{"compound": "Hg4Zn2Se3Te3", "space_group": "Pm", "system": "+3% biaxial strain in the (100) plane", "method": "Stillinger-Weber (force field)", "energy relative to the unstrained cell [meV/atom]": 11.95, "mean in-plane stress, positive in tension [GPa]": 2.195}
{"compound": "ordered Ga0.5Al0.5P", "space_group": "Pmc21, #26", "system": "sheared by +3.38% between the [010] and [001] axes", "method": "MACE-MPA-0 (machine-learned potential)", "energy relative to the unstrained cell [meV/atom]": 2.682, "shear stress [GPa]": 1.211}
{"compound": "In8TeSSe6", "space_group": "R3m", "system": "-3% biaxial strain in the (0001) plane, other dimensions held", "method": "PET-OMat-S+D3(BJ) (machine-learned potential)", "energy relative to the unstrained cell [meV/atom]": 14.79, "mean in-plane stress, positive in tension [GPa]": -2.839}
{"compound": "Hf2NbTi2C5", "space_group": "R3m, #160", "system": "ε_biax = -1.5% in the (0001) plane", "method": "MACE-MPA-0 (machine-learned potential)", "energy relative to the unstrained cell [meV/atom]": 8.880, "mean in-plane stress, positive in tension [GPa]": -8.480}
{"compound": "MoV3Se8", "space_group": "C2/m, #12", "system": "-2.4% biaxial strain in (001), no Poisson relaxation", "method": "PET-OMat-S (machine-learned potential)", "energy relative to the unstrained cell [meV/atom]": 12.39, "mean in-plane stress, positive in tension [GPa]": -4.536}
{"compound": "ordered Si0.5Ge0.5", "space_group": "Cm, #8", "system": "sheared by +4.5% between the [010] and [001] axes", "method": "PET-MAD-S 1.6 (machine-learned potential)", "energy relative to the unstrained cell [meV/atom]": 5.987, "shear stress [GPa]": 1.979}
{"compound": "ordered Ge0.25Si0.75", "space_group": "P3m1, #156", "system": "ε_biax = -2% in the (10-10) plane", "method": "Tersoff (force field)", "energy relative to the unstrained cell [meV/atom]": 9.987, "mean in-plane stress, positive in tension [GPa]": -3.963}
{"compound": "BaSrTi2O6", "space_group": "Fm-3m, #225", "system": "uniaxial [111] strain of +1.5%", "method": "rigid-ion Morse (force field)", "energy relative to the unstrained cell [meV/atom]": 2.626, "uniaxial stress, positive in tension [GPa]": 4.486}
{"compound": "PdPt2Co3O6", "space_group": "C2/m, #12", "system": "ε_biax = -1.2% in the (001) plane", "method": "PET-OMat-S (machine-learned potential)", "energy relative to the unstrained cell [meV/atom]": 3.432, "mean in-plane stress, positive in tension [GPa]": -4.486}
{"compound": "C", "space_group": "Fmmm", "system": "+2% uniaxial strain along [100]", "method": "GFN1-xTB (tight binding)", "energy relative to the unstrained cell [meV/atom]": 10.98, "uniaxial stress, positive in tension [GPa]": 20.34}
{"compound": "ordered NiGe0.5Si0.5", "space_group": "Pmc21, #26", "system": "ε_biax = +3% in the (001) plane", "method": "DFT (PBE)", "remark": "doubtful: it includes the strain energy of another functional's geometry", "energy relative to the unstrained cell [meV/atom]": 0.347}
{"compound": "CuAlC2O6", "space_group": "R-3, #148", "system": "+1.5% biaxial strain in (0001), no Poisson relaxation", "method": "WC", "energy relative to the unstrained cell [meV/atom]": 4.515, "mean in-plane stress, positive in tension [GPa]": 5.144}
{"compound": "ordered Sn0.5Ge0.5Se", "space_group": "Pmc21, #26", "system": "under uniaxial strain of -4.5% in the [100] direction, other dimensions fixed", "method": "rVV10", "energy relative to the unstrained cell [meV/atom]": 12.82, "uniaxial stress, positive in tension [GPa]": -3.552}
{"compound": "HfW2TiO8", "space_group": "Cmm2, #35", "system": "+1.5% biaxial strain in (001), no Poisson relaxation", "method": "PET-OMAD-S (machine-learned potential)", "energy relative to the unstrained cell [meV/atom]": 8.525, "mean in-plane stress, positive in tension [GPa]": 7.626}
{"compound": "Li3PS4", "space_group": "I-42m, #121", "system": "under uniaxial strain of +2% in the [110] direction, other dimensions fixed", "method": "DFT (PBEsol)", "energy relative to the unstrained cell [meV/atom]": 1.174, "uniaxial stress, positive in tension [GPa]": 0.965}
{"compound": "VF2", "space_group": "P42/mnm", "system": "-0.5% biaxial strain in the (001) plane", "method": "MACE-MPA-0 (machine-learned potential)", "energy relative to the unstrained cell [meV/atom]": 0.229, "mean in-plane stress, positive in tension [GPa]": -0.545}